DFT results

At the ωB97M-V/SMD//B3LYP-D4 level, the aqueous cleavage of the Si-O bond of SiF3-OSO2OH (a cluster model of SiO2 in sulfuric acid) by F⁻ (3 further explicit waters, etchant at 1 mol/L, associative path) (remark: this method missed its lab check) shows a gas-phase electronic part of the Gibbs energy barrier at 25 °C of -58.7 kJ/mol, a continuum solvation part of the Gibbs energy barrier at 25 °C of 79.0 kJ/mol, a zero-point part of the Gibbs energy barrier at 25 °C of -1.0 kJ/mol, a thermal enthalpy part of the Gibbs energy barrier at 25 °C of -1.0 kJ/mol and an entropic (-TΔS) part of the Gibbs energy barrier at 25 °C of 2.6 kJ/mol.
At the ωB97M-V/SMD//B3LYP-D4 level, the aqueous cleavage of the Sn-O bond of Sn(OH)3-OSn(OH)2CH3 (a cluster model of a tin-oxo resist) by OH⁻ (3 further explicit waters, etchant at 1 mol/L, hydrolysis) (remark: this method missed its lab check; the metal has fewer neighbors than in many solids, so may react far more easily than its film; the metal may hold too few waters; ωB97M-V's barriers on metals are below measured ones; forms with a further bridge, which can be much lower, were left out) shows a gas-phase electronic part of the Gibbs energy barrier at 25 °C of 16.3 kJ/mol, a continuum solvation part of the Gibbs energy barrier at 25 °C of 6.2 kJ/mol, a zero-point part of the Gibbs energy barrier at 25 °C of 1.7 kJ/mol, a thermal enthalpy part of the Gibbs energy barrier at 25 °C of -2.9 kJ/mol and an entropic (-TΔS) part of the Gibbs energy barrier at 25 °C of 6.1 kJ/mol.
At the ωB97M-V/SMD//B3LYP-D4 level, aqueous Ge–Ge hydrolysis of the germanium model cluster Ge(OH)3–GeH3 (3 further explicit waters, in pure water, associative path) (remark: this method missed its lab check; ωB97M-V's barriers for Ge and SiGe are far above those from measured etch rates) shows a gas-phase electronic part of the Gibbs energy barrier at 25 °C of 126.5 kJ/mol, a continuum solvation part of the Gibbs energy barrier at 25 °C of -5.3 kJ/mol, a zero-point part of the Gibbs energy barrier at 25 °C of -9.2 kJ/mol, a thermal enthalpy part of the Gibbs energy barrier at 25 °C of -4.2 kJ/mol and an entropic (-TΔS) part of the Gibbs energy barrier at 25 °C of 52.6 kJ/mol.
According to ωB97M-V/SMD//B3LYP-D4, the aqueous cleavage of the Si-O bond of Si((CH2)3NH2)(OH)2-OSiH3 (a cluster model of a low-k film or a silane's monolayer) by F⁻ (3 further explicit waters, etchant at 1 mol/L, associative path) (remark: this method missed its lab check) has a gas-phase electronic part of the Gibbs energy barrier at 25 °C of -94.3 kJ/mol, a continuum solvation part of the Gibbs energy barrier at 25 °C of 81.6 kJ/mol, a zero-point part of the Gibbs energy barrier at 25 °C of 17.6 kJ/mol, a thermal enthalpy part of the Gibbs energy barrier at 25 °C of -5.8 kJ/mol and an entropic (-TΔS) part of the Gibbs energy barrier at 25 °C of 71.3 kJ/mol.
According to ωB97M-V/SMD//B3LYP-D4, peracetic acid (PAA) oxidation of the Si–Si bond of the Si model cluster Si(OH)3–SiH3 in aqueous solution (3 further explicit waters, etchant at 1 mol/L, multistep oxidation) (remark: this method missed its lab check) has a gas-phase electronic part of the Gibbs energy barrier at 25 °C of -2.5 kJ/mol, a continuum solvation part of the Gibbs energy barrier at 25 °C of 20.1 kJ/mol, a zero-point part of the Gibbs energy barrier at 25 °C of 8.7 kJ/mol, a thermal enthalpy part of the Gibbs energy barrier at 25 °C of -4.2 kJ/mol and an entropic (-TΔS) part of the Gibbs energy barrier at 25 °C of 61.8 kJ/mol.
According to ωB97M-V/SMD//B3LYP-D4, the aqueous cleavage of the Si-Si bond of Si(SiH3)F2-SiH3 (a cluster model of silicon) by HF with HCl (3 further explicit waters, etchant at 1 mol/L, its parts already together, associative path) (remark: this method missed its lab check) has a gas-phase electronic part of the Gibbs energy barrier at 25 °C of 140.2 kJ/mol, a continuum solvation part of the Gibbs energy barrier at 25 °C of -103.4 kJ/mol, a zero-point part of the Gibbs energy barrier at 25 °C of 14.4 kJ/mol, a thermal enthalpy part of the Gibbs energy barrier at 25 °C of 0.7 kJ/mol and an entropic (-TΔS) part of the Gibbs energy barrier at 25 °C of 53.0 kJ/mol.
At the ωB97M-V/SMD//B3LYP-D4 level, Si-Si bond cleavage in Si(SiH3)2(OH)-SiH3 (a cluster model of silicon) by HF in aqueous solution (6 further explicit waters, etchant at 1 mol/L, associative path) (remark: this method missed its lab check) shows a gas-phase electronic part of the Gibbs energy barrier at 25 °C of 27.8 kJ/mol, a continuum solvation part of the Gibbs energy barrier at 25 °C of -4.5 kJ/mol, a zero-point part of the Gibbs energy barrier at 25 °C of 12.5 kJ/mol, a thermal enthalpy part of the Gibbs energy barrier at 25 °C of -2.6 kJ/mol and an entropic (-TΔS) part of the Gibbs energy barrier at 25 °C of 60.1 kJ/mol.
According to ωB97M-V/SMD//B3LYP-D4, aqueous-phase Si–C scission by HF2⁻ in the Si(CH2SiH3)(OH)2-CH2SiH3 cluster model of SiC or SiCO (3 further explicit waters, etchant at 1 mol/L, associative path) (remark: this method missed its lab check) has a gas-phase electronic part of the Gibbs energy barrier at 25 °C of -29.2 kJ/mol, a continuum solvation part of the Gibbs energy barrier at 25 °C of 113.3 kJ/mol, a zero-point part of the Gibbs energy barrier at 25 °C of 7.1 kJ/mol, a thermal enthalpy part of the Gibbs energy barrier at 25 °C of -2.1 kJ/mol and an entropic (-TΔS) part of the Gibbs energy barrier at 25 °C of 58.9 kJ/mol.
According to ωB97M-V/SMD//B3LYP-D4, the aqueous cleavage of the Si-B bond of SiH2(OH)-BH3⁻ (a cluster model of boron-doped silicon) by HF (3 further explicit waters, etchant at 1 mol/L, direct path with no adduct) (remark: this method missed its lab check) has a gas-phase electronic part of the Gibbs energy barrier at 25 °C of -36.2 kJ/mol, a continuum solvation part of the Gibbs energy barrier at 25 °C of 67.9 kJ/mol, a zero-point part of the Gibbs energy barrier at 25 °C of 1.3 kJ/mol, a thermal enthalpy part of the Gibbs energy barrier at 25 °C of 0.0 kJ/mol and an entropic (-TΔS) part of the Gibbs energy barrier at 25 °C of 46.5 kJ/mol.
At the ωB97M-V/SMD//B3LYP-D4 level, the oxidation of the Ga–Sb bond in the GaSb cluster model GaCl2(H2O)-SbH2 by Br2 in aqueous solution (3 further explicit waters, etchant at 1 mol/L, multistep oxidation) (remark: this method missed its lab check; rough, as its top isn't a saddle; B3LYP-D4 and ωB97M-V disagree, so the saddle may be misplaced; the metal has fewer neighbors than in many solids, so may react far more easily than its film; the metal may hold too few waters; ωB97M-V's barriers on metals are below measured ones) shows a gas-phase electronic part of the Gibbs energy barrier at 25 °C of -68.6 kJ/mol, a continuum solvation part of the Gibbs energy barrier at 25 °C of 36.2 kJ/mol, a zero-point part of the Gibbs energy barrier at 25 °C of 2.1 kJ/mol, a thermal enthalpy part of the Gibbs energy barrier at 25 °C of 1.5 kJ/mol and an entropic (-TΔS) part of the Gibbs energy barrier at 25 °C of 54.1 kJ/mol.
At the ωB97M-V/SMD//B3LYP-D4 level, the Si-O bond-breaking step in wet etching of low-k SiCOH (modeled by the Si(CH3)3-OH cluster) by aqueous HF2⁻ (3 further explicit waters, etchant at 1 mol/L, direct path with no adduct) (remark: this method missed its lab check) shows a gas-phase electronic part of the Gibbs energy barrier at 25 °C of 10.8 kJ/mol, a continuum solvation part of the Gibbs energy barrier at 25 °C of 14.7 kJ/mol, a zero-point part of the Gibbs energy barrier at 25 °C of 4.8 kJ/mol, a thermal enthalpy part of the Gibbs energy barrier at 25 °C of 3.5 kJ/mol and an entropic (-TΔS) part of the Gibbs energy barrier at 25 °C of 43.6 kJ/mol.
At the ωB97M-V/SMD//B3LYP-D4 level, the aqueous cleavage of the Ge-Ge bond of GeH(SiH3)2-GeH3 (a cluster model of SiGe) by HF (3 further explicit waters, etchant at 1 mol/L, direct path with no adduct) (remark: this method missed its lab check; ωB97M-V's barriers for Ge and SiGe are far above those from measured etch rates) shows a gas-phase electronic part of the Gibbs energy barrier at 25 °C of 151.7 kJ/mol, a continuum solvation part of the Gibbs energy barrier at 25 °C of -23.1 kJ/mol, a zero-point part of the Gibbs energy barrier at 25 °C of -7.6 kJ/mol, a thermal enthalpy part of the Gibbs energy barrier at 25 °C of 2.2 kJ/mol and an entropic (-TΔS) part of the Gibbs energy barrier at 25 °C of 47.1 kJ/mol.
At the ωB97M-V/SMD//B3LYP-D4 level, Ti–O bond cleavage by HF in the titanium silicate cluster model Ti(OH)3-OSi(OH)3 in aqueous solution (3 further explicit waters, etchant at 1 mol/L, a path on which the metal first binds the new group) (remark: this method missed its lab check; the metal has fewer neighbors than in many solids, so may react far more easily than its film; the metal may hold too few waters; ωB97M-V's barriers on metals are below measured ones; forms with a further bridge, which can be much lower, were left out) shows a gas-phase electronic part of the Gibbs energy barrier at 25 °C of 79.3 kJ/mol, a continuum solvation part of the Gibbs energy barrier at 25 °C of -36.1 kJ/mol, a zero-point part of the Gibbs energy barrier at 25 °C of -6.7 kJ/mol, a thermal enthalpy part of the Gibbs energy barrier at 25 °C of -0.3 kJ/mol and an entropic (-TΔS) part of the Gibbs energy barrier at 25 °C of -0.4 kJ/mol.
According to ωB97M-V/SMD//B3LYP-D4, the aqueous cleavage of the Si-H bond of Si(AsH2)(SiH3)(OH)-H (a cluster model of silicon with arsenic) by water (3 further explicit waters, in pure water, associative path) (remark: this method missed its lab check) has a gas-phase electronic part of the Gibbs energy barrier at 25 °C of 62.3 kJ/mol, a continuum solvation part of the Gibbs energy barrier at 25 °C of -0.5 kJ/mol, a zero-point part of the Gibbs energy barrier at 25 °C of -6.5 kJ/mol, a thermal enthalpy part of the Gibbs energy barrier at 25 °C of -2.0 kJ/mol and an entropic (-TΔS) part of the Gibbs energy barrier at 25 °C of 48.2 kJ/mol.
According to ωB97M-V/SMD//B3LYP-D4, the aqueous cleavage of the Si-N bond of Si(OSi(OH)3)(OH)2-NHSiH3 (a cluster model of nitride with silica on it) by water (3 further explicit waters, in pure water, associative path) (remark: this method missed its lab check; ωB97M-V's Si-N barriers are far below those from measured etch rates) has a gas-phase electronic part of the Gibbs energy barrier at 25 °C of 1.4 kJ/mol, a continuum solvation part of the Gibbs energy barrier at 25 °C of 3.5 kJ/mol, a zero-point part of the Gibbs energy barrier at 25 °C of 16.8 kJ/mol, a thermal enthalpy part of the Gibbs energy barrier at 25 °C of -5.4 kJ/mol and an entropic (-TΔS) part of the Gibbs energy barrier at 25 °C of 58.0 kJ/mol.
At the ωB97M-V/SMD//B3LYP-D4 level, the aqueous cleavage of the In-O bond of InF2(H2O)-OIn(OH)2(H2O) (a cluster model of In2O3) by F⁻ (3 further explicit waters, etchant at 1 mol/L, a path on which the metal first binds the new group) (remark: this method missed its lab check; the metal has fewer neighbors than in many solids, so may react far more easily than its film; the metal may hold too few waters; ωB97M-V's barriers on metals are below measured ones; forms with a further bridge, which can be much lower, were left out) shows a gas-phase electronic part of the Gibbs energy barrier at 25 °C of 25.8 kJ/mol, a continuum solvation part of the Gibbs energy barrier at 25 °C of 23.6 kJ/mol, a zero-point part of the Gibbs energy barrier at 25 °C of 1.4 kJ/mol, a thermal enthalpy part of the Gibbs energy barrier at 25 °C of -2.4 kJ/mol and an entropic (-TΔS) part of the Gibbs energy barrier at 25 °C of 4.9 kJ/mol.
According to ωB97M-V/SMD//B3LYP-D4, the aqueous oxidation of the Si-H bond of Si(SiH3)3-H (a cluster model of silicon) by HOCl (3 further explicit waters, etchant at 1 mol/L, one-step oxidation) (remark: this method missed its lab check; B3LYP-D4 and ωB97M-V disagree, so the saddle may be misplaced) has a gas-phase electronic part of the Gibbs energy barrier at 25 °C of 117.5 kJ/mol, a continuum solvation part of the Gibbs energy barrier at 25 °C of -16.1 kJ/mol, a zero-point part of the Gibbs energy barrier at 25 °C of -4.0 kJ/mol, a thermal enthalpy part of the Gibbs energy barrier at 25 °C of 3.1 kJ/mol and an entropic (-TΔS) part of the Gibbs energy barrier at 25 °C of 46.4 kJ/mol.
At the ωB97M-V/SMD//B3LYP-D4 level, the aqueous Si(CH3)3-NHSiH3 + F⁻ reaction (Si–N cleavage, SiCN cluster model) (3 further explicit waters, etchant at 1 mol/L, direct path with no adduct) (remark: this method missed its lab check; ωB97M-V's Si-N barriers are far below those from measured etch rates) shows a gas-phase electronic part of the Gibbs energy barrier at 25 °C of 3.1 kJ/mol, a continuum solvation part of the Gibbs energy barrier at 25 °C of 46.0 kJ/mol, a zero-point part of the Gibbs energy barrier at 25 °C of -0.5 kJ/mol, a thermal enthalpy part of the Gibbs energy barrier at 25 °C of -1.6 kJ/mol and an entropic (-TΔS) part of the Gibbs energy barrier at 25 °C of 58.3 kJ/mol.
According to ωB97M-V/SMD//B3LYP-D4, the Si–N bond-breaking reaction between HF2⁻ and a cluster mimicking silicon nitride (Si(NHSiH3)F2-NHSiH3) under aqueous conditions (3 further explicit waters, etchant at 1 mol/L, associative path) (remark: this method missed its lab check; ωB97M-V's Si-N barriers are far below those from measured etch rates) has a gas-phase electronic part of the Gibbs energy barrier at 25 °C of -81.5 kJ/mol, a continuum solvation part of the Gibbs energy barrier at 25 °C of 56.4 kJ/mol, a zero-point part of the Gibbs energy barrier at 25 °C of 5.8 kJ/mol, a thermal enthalpy part of the Gibbs energy barrier at 25 °C of 3.8 kJ/mol and an entropic (-TΔS) part of the Gibbs energy barrier at 25 °C of 44.2 kJ/mol.
According to ωB97M-V/SMD//B3LYP-D4, Si–N hydrolysis (cluster: Si(CH3)3-NHSiH3, model for: SiCN, reagent and solvent: water) (3 further explicit waters, in pure water, direct path with no adduct) (remark: this method missed its lab check; ωB97M-V's Si-N barriers are far below those from measured etch rates) has a gas-phase electronic part of the Gibbs energy barrier at 25 °C of 129.2 kJ/mol, a continuum solvation part of the Gibbs energy barrier at 25 °C of -59.6 kJ/mol, a zero-point part of the Gibbs energy barrier at 25 °C of 5.3 kJ/mol, a thermal enthalpy part of the Gibbs energy barrier at 25 °C of -1.3 kJ/mol and an entropic (-TΔS) part of the Gibbs energy barrier at 25 °C of 47.1 kJ/mol.
At the ωB97M-V/SMD//B3LYP-D4 level, the hydrolysis of the Ge–H bond in the germanium cluster model GeH(GeH3)2–H in aqueous solution (no further explicit waters, etchant at 1 mol/L, direct path with no adduct) (remark: this method missed its lab check; ωB97M-V's barriers for Ge and SiGe are far above those from measured etch rates) shows a gas-phase electronic part of the Gibbs energy barrier at 25 °C of 193.3 kJ/mol, a continuum solvation part of the Gibbs energy barrier at 25 °C of -0.4 kJ/mol, a zero-point part of the Gibbs energy barrier at 25 °C of -5.2 kJ/mol, a thermal enthalpy part of the Gibbs energy barrier at 25 °C of -2.4 kJ/mol and an entropic (-TΔS) part of the Gibbs energy barrier at 25 °C of 27.1 kJ/mol.
According to ωB97M-V/SMD//B3LYP-D4, the aqueous cleavage of the Si-H bond of Si-H at a corner of a ten-atom cage cut from silicon and capped with H, as on a (111) face (a cluster model of silicon) by HF (3 further explicit waters, etchant at 1 mol/L, direct path with no adduct) (remark: this method missed its lab check) has a gas-phase electronic part of the Gibbs energy barrier at 25 °C of 100.5 kJ/mol, a continuum solvation part of the Gibbs energy barrier at 25 °C of -8.3 kJ/mol, a zero-point part of the Gibbs energy barrier at 25 °C of -10.7 kJ/mol, a thermal enthalpy part of the Gibbs energy barrier at 25 °C of 4.6 kJ/mol and an entropic (-TΔS) part of the Gibbs energy barrier at 25 °C of 41.6 kJ/mol.
According to ωB97M-V/SMD//B3LYP-D4, the cleavage of the B–O bond in the borosilicate glass model cluster B(OH)F–OSi(OH)3 by aqueous F⁻ (3 further explicit waters, etchant at 1 mol/L, associative path) (remark: this method missed its lab check; rough, as its top isn't a saddle) has a gas-phase electronic part of the Gibbs energy barrier at 25 °C of 101.4 kJ/mol, a continuum solvation part of the Gibbs energy barrier at 25 °C of 11.9 kJ/mol, a zero-point part of the Gibbs energy barrier at 25 °C of -10.1 kJ/mol, a thermal enthalpy part of the Gibbs energy barrier at 25 °C of 2.7 kJ/mol and an entropic (-TΔS) part of the Gibbs energy barrier at 25 °C of -8.1 kJ/mol.
At the ωB97M-V/SMD//B3LYP-D4 level, the aqueous cleavage of the Hf-O bond of Hf(OH)3-OAl(OH)2(H2O) (a cluster model of doped or mixed HfO2) by HF with H3O⁺ (3 further explicit waters, etchant at 1 mol/L, its parts already together, a path on which the metal first binds the new group) (remark: this method missed its lab check; the metal has fewer neighbors than in many solids, so may react far more easily than its film; the metal may hold too few waters; ωB97M-V's barriers on metals are below measured ones; forms with a further bridge, which can be much lower, were left out) shows a gas-phase electronic part of the Gibbs energy barrier at 25 °C of 38.9 kJ/mol, a continuum solvation part of the Gibbs energy barrier at 25 °C of -11.7 kJ/mol, a zero-point part of the Gibbs energy barrier at 25 °C of 8.7 kJ/mol, a thermal enthalpy part of the Gibbs energy barrier at 25 °C of -3.8 kJ/mol and an entropic (-TΔS) part of the Gibbs energy barrier at 25 °C of 9.0 kJ/mol.